HSE06@PBE run on Ta₂Se₅ (Pmmn, #59) finished: calculated band gap = 1.4 eV
PBE run on TiMoPt₃Co₃ (P4̄m2, #115) (remark: doubtful: it includes the strain energy of another functional's geometry) finished: formation energy per atom = -0.3 eV/atom